According to TASK, an O vacancy with 2 Al in place of 2 Hf beside it near the interface of amorphous HfO2 on amorphous In2O3 (2.0 Å into the amorphous HfO2 from interface 1) (remark: one site in one model; the defect moves or rebonds away from this site; a nearby site is lower; a lower state of another sort isn't counted; includes a wider rearrangement of the stack; involves a charge at which the stack's own anions bond to each other; the same calculation in HSE06 missed its lab check) has a +2/0 CTL referenced to the VBM of amorphous In2O3 of 0.66 eV.